Relaxed structures from a DFT study of these cases:
- Si on Ga's site with added H near the interface of SiO2 on the polar faces of GaN
- Si on Ga's site near the interface of SiO2 on the polar faces of GaN

They can include metastable forms and reference structures, such as a clean host or a free molecule. Learned potentials proposed many of the starting structures, and made any amorphous part.

A periodic cell (Ga78H7N75O73Si34), relaxed in r2SCAN:
267
Lattice="11.4786 0 0 -0.4415 11.4701 0 0.483 -0.349 25.1699" pbc="T T T"
N 2.301 8.847 0.423
N 8.46 7.197 0.502
N 4.593 11.112 0.59
N 9.381 4.178 0.69
N 6.25 4.876 0.733
N 3.222 5.731 0.703
N 0.118 6.477 0.704
N 5.412 8.009 0.673
N 1.888 0.459 0.836
N 1.01 3.465 0.837
N 10.709 9.559 0.816
N 7.72 10.353 0.834
N 10.314 1.184 0.896
N 7.197 1.921 0.887
N 4.11 2.719 0.956
Ga 10.255 7.731 1.244
Ga 4.071 9.346 1.2
Ga 3.718 0.879 1.34
Ga 11.123 4.735 1.35
Ga 8.015 5.427 1.257
Ga 1.88 7.06 1.253
Ga 7.201 8.545 1.31
Ga 1.029 10.087 1.308
Ga 6.756 0.109 1.376
Ga 8.976 2.426 1.426
Ga 2.763 3.993 1.425
Ga 4.998 6.197 1.354
Ga 0.564 1.7 1.489
Ga 5.88 3.182 1.513
Ga 9.454 10.885 1.484
N 8.06 5.487 3.247
N 1.9 7.04 3.239
N 10.253 7.768 3.234
N 4.091 9.311 3.2
N 6.75 0.111 3.337
N 3.68 0.88 3.321
N 11.148 4.716 3.308
N 4.987 6.245 3.296
N 7.194 8.529 3.263
N 1.025 10.062 3.27
N 0.584 1.67 3.409
N 8.951 2.429 3.378
N 5.868 3.183 3.428
N 2.768 3.97 3.358
N 9.419 10.837 3.408
Ga 3.216 5.763 3.935
Ga 0.123 6.515 3.894
Ga 8.51 7.252 3.921
Ga 5.413 8.043 3.886
Ga 2.353 8.809 3.921
Ga 10.746 9.532 3.936
Ga 1.913 0.369 3.957
Ga 10.29 1.162 4.014
Ga 7.19 1.891 4
Ga 4.083 2.668 3.992
Ga 1 3.466 3.986
Ga 9.378 4.231 3.952
Ga 6.317 4.988 3.966
Ga 7.637 10.308 3.959
Ga 4.542 11.067 3.952
N 1.898 0.367 5.907
N 7.173 1.9 5.936
N 4.08 2.673 5.942
N 1.002 3.451 5.917
N 9.376 4.231 5.902
N 6.307 4.991 5.918
N 3.236 5.752 5.886
N 0.134 6.511 5.867
N 8.509 7.262 5.891
N 5.431 8.035 5.853
N 2.368 8.816 5.888
N 10.758 9.543 5.888
N 7.636 10.306 5.92
N 4.546 11.062 5.92
N 10.288 1.148 5.959
Ga 8.941 2.437 6.528
Ga 5.858 3.202 6.544
Ga 2.756 3.979 6.543
Ga 11.154 4.72 6.523
Ga 4.992 6.267 6.53
Ga 1.912 7.031 6.502
Ga 10.278 7.779 6.524
Ga 7.184 8.527 6.525
Ga 9.422 10.802 6.533
Ga 6.749 0.114 6.566
Ga 3.655 0.869 6.556
Ga 0.599 1.658 6.556
Ga 8.061 5.49 6.579
Ga 4.131 9.282 6.563
Ga 1.028 10.065 6.574
N 1.943 7.042 8.423
N 6.752 0.116 8.512
N 3.657 0.851 8.498
N 0.607 1.654 8.509
N 8.92 2.436 8.451
N 5.841 3.234 8.489
N 2.741 4.008 8.482
N 11.149 4.704 8.464
N 8.04 5.486 8.542
N 5.043 6.379 8.527
N 10.252 7.785 8.477
N 7.086 8.49 8.521
N 1.051 10.062 8.539
N 9.428 10.773 8.482
N 4.265 9.174 8.573
Ga 10.265 1.151 9.004
Ga 0.17 6.512 8.998
Ga 7.16 1.932 9.126
Ga 4.055 2.698 9.055
Ga 9.385 4.196 9.127
Si 5.489 7.992 9.106
Ga 7.654 10.33 9.146
Ga 1.909 0.375 9.218
Ga 0.986 3.448 9.18
Ga 6.281 4.974 9.242
Ga 3.217 5.778 9.167
Ga 8.516 7.251 9.189
Ga 2.38 8.772 9.222
Ga 10.767 9.524 9.203
Ga 4.55 11.071 9.207
N 10.221 1.171 10.878
N 3.977 2.787 10.934
N 0.239 6.501 10.858
N 5.659 7.859 10.887
N 7.136 1.949 11.062
N 9.367 4.191 11.063
N 3.234 5.772 11.078
N 2.35 8.815 11.097
N 7.715 10.358 11.077
N 4.504 11.192 11.108
N 0.901 3.421 11.198
N 6.233 4.919 11.244
N 8.543 7.243 11.153
N 10.758 9.48 11.24
N 1.903 0.408 11.257
H 4.966 8.514 11.273
Ga 11.115 4.836 11.601
Ga 6.739 0.145 11.671
Ga 3.728 1.062 11.674
Ga 0.421 1.563 11.695
Ga 8.916 2.4 11.664
Ga 5.723 3.085 11.724
Ga 10.375 7.578 11.66
Ga 9.514 10.903 11.665
Ga 2.711 4.01 11.783
Ga 8.032 5.428 11.763
Ga 1.919 7.051 11.775
Ga 7.324 8.604 11.82
Ga 4.921 6.208 11.922
Ga 1.076 10.02 11.872
Ga 3.893 9.589 12.44
O 10.638 6.04 13.053
O 10.969 0.32 13.169
O 4.895 2.078 13.204
H 2.732 3.966 13.307
H 1.707 6.89 13.281
O 6.749 -0.031 13.439
O 8.983 2.013 13.434
O 8.184 5.326 13.555
O 7.389 8.97 13.605
O 1.563 9.813 13.633
O 4.794 6.464 13.732
Si 9.845 0.926 14.249
Si 9.608 5.589 14.243
Si 7.09 10.389 14.358
O 8.535 11.106 14.748
Si 4.984 2.429 14.809
O 6.075 3.65 14.884
O 10.137 4.261 14.972
O 3.112 8.069 15.048
Si 2.379 9.509 14.99
Si 3.951 6.689 15.105
O 3.509 10.68 15.086
O 3.527 2.893 15.339
O 2.876 5.465 15.285
O 9.63 6.847 15.268
O 10.61 1.681 15.46
O 5.472 1.209 15.744
O 0.996 3.52 15.655
O 6.109 10.235 15.653
Si 10.912 3.211 15.923
Si 2.516 4.019 15.911
O 7.415 5.81 16.048
Si 4.778 11.094 16.007
Si 6.806 4.29 16.183
O 1.434 9.605 16.28
Si 8.539 6.942 16.446
O 4.845 6.758 16.501
O 7.924 3.256 16.714
O 8.167 8.512 16.668
O 10.441 9.918 16.901
O 5.656 4.423 17.325
O 10.381 3.351 17.466
O 2.63 4.125 17.499
Si 0.443 9.623 17.523
Si 8.963 9.654 17.517
O 4.353 10.811 17.538
O 8.021 10.956 17.724
Si 5.3 5.927 17.841
O 9.151 6.48 17.872
Si 8.855 3.192 18.05
O 0.493 8.194 18.311
O 0.903 10.816 18.539
O 6.628 6.429 18.68
O 8.633 1.813 18.848
Si 2.758 4.882 18.9
O 4.078 5.833 18.892
Si 8.008 0.337 19.046
O 9.329 9.19 19.035
Si 4.906 -0.148 19.066
O 8.385 4.362 19.081
Si 8.162 5.97 19.057
O 1.473 5.827 19.179
O 6.423 0.369 19.258
O 3.964 1.159 19.274
Si 0.993 7.318 19.584
O 2.908 3.675 19.948
O 4.05 10.062 20.026
Si 1.195 -0.122 20.07
O 2.27 8.074 20.225
O 1.629 1.424 20.293
Si 3.115 2.114 20.284
Si 9.43 10.099 20.382
O 8.157 11.088 20.382
O 8.616 6.614 20.46
O 10.7 11.09 20.496
O 11.248 7.131 20.653
Si 2.88 9.392 20.94
O 1.7 10.493 21.06
Si 9.786 7.357 21.299
O 9.496 8.942 21.494
O 3.96 2.196 21.659
O 5.347 0.032 22.321
O 3.249 8.929 22.462
Si 4.831 1.472 22.792
O 9.678 6.741 22.823
O 5.738 8.95 23.391
O 4.925 4.46 23.493
O 11.071 4.57 23.53
O 2.331 5.033 23.545
O 1.125 7.636 23.494
O 6.051 2.226 23.562
O 9.776 2.214 23.608
O 8.37 4.406 23.62
O 6.98 6.55 23.64
O 1.12 1.181 23.718
O 7.791 -0.259 23.79
O 4.282 6.9 23.786
O 8.322 8.621 23.827
Si 2.29 8.693 23.767
O 9.915 10.639 23.815
Ga 5.603 10.691 23.763
O 3.697 1.027 23.937
Ga 0.764 5.887 23.91
Si 8.535 7.035 23.931
O 1.636 10.19 23.865
Si 9.796 3.754 24.034
Ga 6.61 3.993 23.952
Ga 10.856 0.881 24.091
Si 3.78 5.372 24.074
Si 5.741 7.548 24.07
Si 2.311 0.27 24.245
Si 8.448 10.158 24.232
H 7.65 1.539 25.031
H 1.503 3.062 24.983
H 11.137 9.331 24.969
H 4.673 2.393 25.11

A periodic cell (Ga78H7N75O73Si34, charge +1, net moment 1 μB), relaxed in r2SCAN:
267
Lattice="11.4786 0 0 -0.4415 11.4701 0 0.483 -0.349 25.1699" pbc="T T T"
N 2.288 8.856 0.42
N 8.455 7.203 0.499
N 4.59 11.122 0.593
N 9.378 4.177 0.694
N 3.212 5.738 0.73
N 0.099 6.482 0.7
N 5.402 8.004 0.699
N 1.881 0.463 0.839
N 0.991 3.463 0.83
N 6.241 4.882 0.762
N 10.699 9.564 0.828
N 7.715 10.359 0.837
N 10.305 1.185 0.901
N 7.197 1.916 0.886
N 4.1 2.714 0.942
Ga 8.02 5.434 1.237
Ga 1.854 7.077 1.23
Ga 10.243 7.737 1.247
Ga 4.054 9.36 1.179
Ga 3.708 0.878 1.34
Ga 11.116 4.741 1.349
Ga 7.205 8.553 1.294
Ga 1.017 10.095 1.308
Ga 6.75 0.107 1.381
Ga 8.973 2.428 1.43
Ga 2.746 3.977 1.395
Ga 4.988 6.198 1.372
Ga 0.553 1.699 1.49
Ga 5.87 3.163 1.49
Ga 9.445 10.891 1.491
N 8.08 5.498 3.236
N 1.86 7.067 3.22
N 10.234 7.779 3.245
N 4.065 9.337 3.189
N 6.743 0.109 3.35
N 3.668 0.887 3.329
N 2.745 3.946 3.333
N 11.145 4.723 3.314
N 7.201 8.542 3.254
N 1.012 10.07 3.278
N 0.571 1.67 3.415
N 8.943 2.435 3.389
N 5.858 3.158 3.41
N 4.97 6.25 3.38
N 9.409 10.844 3.42
Ga 3.11 5.745 3.843
Ga 5.418 8.123 3.816
Ga 6.37 4.931 3.886
Ga 0.093 6.526 3.901
Ga 8.498 7.264 3.937
Ga 2.336 8.823 3.925
Ga 10.736 9.541 3.948
Ga 1.901 0.374 3.966
Ga 10.28 1.166 4.026
Ga 7.188 1.884 4.01
Ga 4.072 2.669 3.993
Ga 0.982 3.459 3.992
Ga 9.382 4.232 3.961
Ga 7.635 10.315 3.977
Ga 4.531 11.085 3.963
N 3.155 5.739 5.823
N 5.424 8.073 5.825
N 1.892 0.374 5.92
N 7.163 1.913 5.949
N 4.073 2.686 5.948
N 0.99 3.455 5.927
N 9.361 4.245 5.915
N 6.321 4.973 5.875
Ga 4.95 6.252 5.857
N 0.113 6.522 5.878
N 8.482 7.277 5.915
N 2.36 8.821 5.898
N 10.748 9.551 5.904
N 7.624 10.305 5.944
N 4.54 11.067 5.937
N 10.278 1.156 5.974
Ga 8.934 2.447 6.545
Ga 11.143 4.727 6.537
Ga 1.887 7.045 6.51
Ga 10.26 7.792 6.547
Ga 6.747 0.126 6.582
Ga 3.647 0.878 6.57
Ga 0.59 1.662 6.574
Ga 5.845 3.206 6.567
Ga 2.741 3.971 6.56
Ga 8.053 5.507 6.602
Ga 7.165 8.536 6.581
Ga 4.115 9.291 6.588
Ga 1.017 10.076 6.59
Ga 9.414 10.811 6.554
H 5.211 6.439 7.828
N 1.94 7.043 8.431
N 6.762 0.141 8.53
N 3.661 0.872 8.515
N 0.616 1.661 8.527
N 8.922 2.452 8.469
N 5.841 3.265 8.512
N 2.743 4.021 8.498
N 11.147 4.714 8.477
N 10.233 7.799 8.499
N 9.433 10.788 8.501
N 8.023 5.506 8.563
N 7.053 8.52 8.595
N 4.252 9.205 8.594
N 1.051 10.07 8.56
N 5.053 6.432 8.831
Ga 10.271 1.166 9.029
Ga 0.151 6.524 9.014
Ga 4.057 2.713 9.09
Ga 9.384 4.213 9.147
Ga 7.165 1.953 9.15
Ga 0.98 3.453 9.206
Ga 3.167 5.773 9.234
Ga 8.496 7.272 9.236
Ga 2.372 8.778 9.213
Ga 10.765 9.535 9.234
Ga 7.669 10.36 9.189
Ga 4.561 11.107 9.196
Ga 1.917 0.385 9.255
Si 5.475 8.118 9.318
Ga 6.319 4.955 9.351
N 10.237 1.185 10.899
N 0.233 6.524 10.872
N 3.992 2.763 10.965
N 7.133 1.971 11.087
N 9.362 4.212 11.079
N 3.225 5.765 11.131
N 5.516 8.069 11.064
N 2.396 8.798 11.108
N 7.747 10.378 11.116
N 4.544 11.15 11.118
N 0.905 3.429 11.218
N 8.516 7.271 11.193
N 1.934 0.406 11.29
N 6.228 4.95 11.312
N 10.796 9.488 11.26
Ga 11.116 4.848 11.621
Ga 6.786 0.166 11.707
Ga 3.764 1.035 11.749
Ga 0.438 1.564 11.733
Ga 8.929 2.416 11.684
Ga 10.363 7.598 11.696
Ga 9.548 10.911 11.698
Ga 5.722 3.107 11.78
Ga 2.72 3.992 11.823
Ga 8.036 5.452 11.815
Ga 1.901 7.03 11.817
Ga 7.271 8.633 11.87
Ga 4.124 9.359 11.906
Ga 1.123 10.022 11.934
Ga 4.918 6.296 11.953
O 10.632 6.058 13.061
O 10.986 0.349 13.188
O 4.893 2.057 13.226
H 2.725 3.92 13.344
H 1.669 6.92 13.319
O 8.971 2.011 13.447
O 6.717 -0.065 13.461
O 8.198 5.313 13.595
O 7.379 8.966 13.654
O 1.443 9.779 13.692
O 4.815 6.467 13.763
Si 9.848 0.939 14.27
Si 9.624 5.594 14.27
Si 7.088 10.388 14.399
O 8.539 11.112 14.745
Si 4.982 2.434 14.835
O 6.075 3.655 14.879
O 10.17 4.261 14.97
O 3.132 8.088 14.973
Si 2.385 9.522 14.964
O 3.543 10.674 14.985
Si 3.948 6.705 15.12
O 2.869 5.482 15.29
O 9.648 6.849 15.289
O 3.529 2.911 15.352
O 10.607 1.689 15.482
O 1.007 3.516 15.68
O 6.112 10.251 15.696
O 5.463 1.211 15.76
Si 10.921 3.217 15.947
Si 2.519 4.037 15.93
O 7.401 5.85 16.045
Si 4.752 11.091 15.987
Si 6.8 4.324 16.174
O 1.534 9.624 16.323
O 4.821 6.795 16.523
Si 8.541 6.963 16.454
O 7.926 3.299 16.706
O 8.196 8.538 16.665
O 10.496 9.907 16.868
O 5.643 4.454 17.309
O 10.374 3.367 17.481
O 2.638 4.149 17.514
Si 0.49 9.624 17.522
Si 9.02 9.672 17.501
O 4.268 10.811 17.503
O 8.093 10.985 17.694
Si 5.29 5.951 17.851
O 9.143 6.492 17.881
Si 8.842 3.214 18.052
O 0.521 8.188 18.3
O 0.902 10.814 18.562
O 6.62 6.449 18.684
O 8.6 1.833 18.836
Si 2.763 4.896 18.921
O 4.079 5.85 18.912
Si 4.889 -0.157 19.03
Si 8.014 0.339 19.008
O 9.384 9.219 19.024
O 8.371 4.377 19.091
Si 8.15 5.985 19.063
O 6.424 0.318 19.176
O 1.473 5.828 19.211
O 3.981 1.168 19.278
Si 0.994 7.326 19.59
O 2.923 3.683 19.959
O 4.043 10.065 20.013
Si 1.196 -0.11 20.085
O 2.261 8.083 20.247
O 1.637 1.436 20.293
Si 3.124 2.12 20.281
Si 9.437 10.122 20.376
O 8.155 11.1 20.354
O 8.602 6.632 20.466
O 10.704 11.112 20.531
O 11.238 7.155 20.651
Si 2.879 9.407 20.94
O 1.709 10.515 21.079
Si 9.775 7.379 21.292
O 9.473 8.961 21.491
O 3.959 2.203 21.666
O 5.359 0.038 22.31
O 3.25 8.949 22.471
Si 4.83 1.47 22.787
O 9.674 6.754 22.819
O 5.726 8.955 23.431
O 4.912 4.456 23.522
O 11.06 4.569 23.528
O 1.119 7.638 23.492
O 6.043 2.225 23.574
O 9.759 2.211 23.616
O 8.36 4.413 23.646
O 2.318 5.032 23.579
O 1.115 1.196 23.731
O 6.971 6.551 23.653
O 7.793 -0.249 23.793
O 4.274 6.9 23.801
O 8.307 8.626 23.834
Si 2.274 8.705 23.757
O 9.918 10.636 23.826
Ga 5.605 10.704 23.756
O 3.698 1.008 23.932
Ga 0.744 5.893 23.898
Si 8.53 7.04 23.923
O 1.605 10.192 23.873
Si 9.789 3.751 24.035
Ga 6.6 3.991 23.951
Ga 10.851 0.881 24.086
Si 3.77 5.376 24.09
Si 5.733 7.545 24.085
Si 2.303 0.272 24.242
Si 8.446 10.163 24.23
H 7.662 1.523 25.029
H 1.47 3.054 24.976
H 11.126 9.339 24.981
H 4.666 2.376 25.097

A periodic cell (Ga78H7N75O73Si34, charge +1, net moment 1 μB), relaxed in r2SCAN:
267
Lattice="11.4786 0 0 -0.4415 11.4701 0 0.483 -0.349 25.1699" pbc="T T T"
N 2.3 8.853 0.426
N 8.461 7.203 0.516
N 4.585 11.126 0.584
N 9.389 4.182 0.689
N 6.247 4.88 0.728
N 3.219 5.735 0.703
N 0.127 6.48 0.7
N 5.413 8.018 0.691
N 1.888 0.469 0.842
N 1.014 3.475 0.844
N 10.719 9.568 0.805
N 10.32 1.203 0.89
N 7.199 1.943 0.887
N 7.722 10.362 0.863
N 4.109 2.729 0.965
Ga 8.013 5.419 1.235
Ga 10.272 7.74 1.216
Ga 4.061 9.364 1.181
Ga 6.745 0.134 1.345
Ga 3.714 0.891 1.341
Ga 11.126 4.744 1.35
Ga 4.993 6.193 1.34
Ga 1.884 7.067 1.251
Ga 7.203 8.553 1.31
Ga 1.035 10.097 1.307
Ga 8.981 2.436 1.427
Ga 2.763 4.003 1.433
Ga 0.567 1.712 1.491
Ga 5.877 3.194 1.519
Ga 9.478 10.903 1.458
N 8.054 5.468 3.232
N 1.907 7.05 3.249
N 10.281 7.782 3.212
N 4.07 9.338 3.19
N 6.731 0.15 3.317
N 3.677 0.895 3.33
N 11.147 4.727 3.316
N 4.978 6.239 3.287
N 7.194 8.542 3.33
N 1.023 10.075 3.277
N 0.588 1.685 3.416
N 8.952 2.433 3.385
N 5.863 3.203 3.439
N 2.766 3.981 3.371
N 9.447 10.861 3.388
Ga 8.569 7.206 3.836
Ga 5.342 8.038 3.814
Ga 0.134 6.52 3.899
Ga 2.34 8.822 3.931
Ga 10.751 9.545 3.938
Ga 7.658 10.406 3.866
Ga 1.912 0.382 3.965
Ga 10.301 1.181 4.023
Ga 7.186 1.919 4.008
Ga 4.08 2.68 4.004
Ga 1 3.477 3.997
Ga 9.382 4.229 3.96
Ga 6.31 5.002 3.979
Ga 3.212 5.767 3.953
Ga 4.537 11.086 3.954
N 8.543 7.239 5.837
N 5.398 8.04 5.824
N 1.896 0.375 5.92
N 7.168 1.916 5.947
N 0.998 3.462 5.931
N 9.367 4.243 5.914
N 6.296 5.017 5.94
N 3.243 5.767 5.912
N 0.127 6.522 5.878
Ga 7.206 8.546 5.867
N 2.367 8.826 5.905
N 10.75 9.552 5.897
N 7.647 10.364 5.867
N 4.548 11.071 5.93
N 10.287 1.158 5.972
N 4.077 2.685 5.957
Ga 8.938 2.446 6.545
Ga 11.148 4.728 6.538
Ga 1.905 7.037 6.517
Ga 10.281 7.793 6.543
Ga 6.744 0.134 6.577
Ga 3.651 0.881 6.57
Ga 0.599 1.669 6.575
Ga 5.85 3.218 6.564
Ga 2.752 3.988 6.564
Ga 8.052 5.495 6.6
Ga 4.989 6.288 6.586
Ga 4.126 9.301 6.585
Ga 1.024 10.078 6.589
Ga 9.428 10.815 6.553
H 6.985 8.528 7.822
N 1.918 7.042 8.439
N 6.757 0.13 8.526
N 3.657 0.856 8.516
N 0.609 1.656 8.529
N 8.914 2.444 8.469
N 5.832 3.258 8.51
N 2.731 4.009 8.502
N 11.136 4.709 8.479
N 10.219 7.796 8.495
N 9.413 10.781 8.501
N 8.023 5.511 8.56
N 5.018 6.424 8.6
N 4.236 9.193 8.593
N 1.031 10.07 8.56
N 7.033 8.518 8.835
Ga 10.267 1.164 9.032
Ga 0.144 6.516 9.019
Ga 7.151 1.958 9.149
Ga 4.048 2.703 9.082
Ga 9.371 4.205 9.147
Ga 0.974 3.451 9.205
Ga 3.188 5.773 9.201
Ga 2.346 8.774 9.209
Ga 10.751 9.53 9.241
Ga 7.667 10.407 9.249
Ga 4.554 11.088 9.202
Ga 1.91 0.38 9.256
Ga 6.262 5 9.282
Ga 8.525 7.233 9.282
Si 5.368 8.017 9.32
N 10.223 1.169 10.903
N 0.207 6.516 10.877
N 3.974 2.747 10.957
N 7.118 1.96 11.087
N 9.345 4.2 11.08
N 3.208 5.752 11.107
N 5.459 8.011 11.066
N 2.374 8.79 11.105
N 4.533 11.133 11.123
N 0.887 3.42 11.219
N 8.503 7.258 11.223
N 7.73 10.377 11.16
N 1.921 0.396 11.294
N 6.203 4.951 11.271
N 10.778 9.478 11.267
Ga 11.098 4.837 11.623
Ga 6.762 0.168 11.734
Ga 0.425 1.556 11.732
Ga 8.914 2.403 11.685
Ga 10.351 7.586 11.724
Ga 9.537 10.902 11.724
Ga 3.753 1.024 11.751
Ga 5.703 3.108 11.752
Ga 2.706 3.984 11.808
Ga 8.005 5.431 11.808
Ga 1.887 7.014 11.801
Ga 7.231 8.612 11.875
Ga 4.1 9.339 11.906
Ga 1.107 10.013 11.936
Ga 4.887 6.267 11.955
O 10.617 6.04 13.071
O 10.971 0.339 13.199
O 4.878 2.052 13.217
H 2.726 3.932 13.33
H 1.668 6.897 13.306
O 8.946 1.988 13.446
O 6.68 -0.07 13.486
O 8.175 5.286 13.588
O 7.32 8.945 13.66
O 1.421 9.759 13.693
O 4.787 6.435 13.767
Si 9.824 0.921 14.276
Si 9.598 5.572 14.271
Si 7.055 10.371 14.408
O 8.518 11.084 14.735
Si 4.959 2.424 14.827
O 6.052 3.644 14.882
O 10.143 4.242 14.974
O 3.112 8.07 14.974
Si 2.367 9.505 14.964
O 3.524 10.658 14.981
Si 3.922 6.684 15.123
O 3.504 2.9 15.341
O 2.835 5.468 15.298
O 9.617 6.832 15.286
O 10.572 1.671 15.493
O 0.98 3.494 15.682
O 6.089 10.242 15.713
O 5.434 1.202 15.757
Si 2.492 4.019 15.931
Si 10.895 3.199 15.952
O 7.375 5.836 16.046
Si 4.726 11.083 15.989
Si 6.777 4.31 16.178
O 1.517 9.613 16.324
O 4.795 6.774 16.526
Si 8.516 6.948 16.455
O 7.905 3.288 16.709
O 8.177 8.525 16.664
O 10.479 9.892 16.868
O 5.623 4.437 17.316
O 10.352 3.356 17.487
O 2.616 4.126 17.515
Si 0.473 9.613 17.523
Si 9.003 9.658 17.5
O 4.233 10.807 17.502
O 8.079 10.974 17.692
Si 5.268 5.934 17.856
O 9.118 6.48 17.882
Si 8.819 3.203 18.056
O 0.507 8.18 18.303
O 0.881 10.806 18.562
O 6.598 6.435 18.689
O 8.578 1.821 18.838
Si 2.738 4.878 18.92
O 4.055 5.831 18.915
Si 4.867 -0.165 19.029
Si 7.994 0.326 19.004
O 9.365 9.206 19.024
O 8.35 4.365 19.096
Si 8.129 5.973 19.068
O 6.404 0.304 19.167
O 1.448 5.813 19.205
O 3.964 1.161 19.285
Si 0.98 7.313 19.589
O 2.892 3.668 19.963
O 4.024 10.056 20.012
Si 1.178 -0.127 20.089
O 2.254 8.061 20.245
O 1.624 1.415 20.309
Si 3.106 2.109 20.291
Si 9.416 10.111 20.375
O 8.133 11.086 20.352
O 8.589 6.619 20.47
O 10.683 11.1 20.532
O 11.225 7.151 20.653
Si 2.865 9.388 20.937
O 1.683 10.484 21.078
Si 9.762 7.372 21.294
O 9.45 8.952 21.493
O 3.948 2.202 21.671
O 5.357 0.045 22.308
O 3.251 8.938 22.465
Si 4.831 1.479 22.789
O 9.672 6.756 22.826
O 5.739 8.959 23.406
O 4.928 4.47 23.491
O 11.073 4.577 23.528
O 2.333 5.038 23.54
O 1.119 7.646 23.502
O 6.049 2.231 23.569
O 9.768 2.22 23.604
O 8.373 4.423 23.636
O 1.127 1.194 23.723
O 6.977 6.555 23.653
Ga 5.597 10.702 23.748
O 7.786 -0.249 23.826
O 4.282 6.909 23.802
Si 2.286 8.702 23.761
O 9.914 10.646 23.839
O 3.709 1.02 23.944
Ga 6.61 3.995 23.941
Ga 0.768 5.893 23.896
Si 8.534 7.038 23.934
O 8.315 8.626 23.859
O 1.631 10.196 23.877
Si 9.8 3.76 24.029
Ga 10.861 0.894 24.077
Si 3.78 5.378 24.07
Si 5.742 7.556 24.077
Si 2.315 0.277 24.245
Si 8.446 10.164 24.247
H 7.653 1.575 25.03
H 1.508 3.072 24.99
H 11.158 9.342 24.958
H 4.674 2.403 25.118
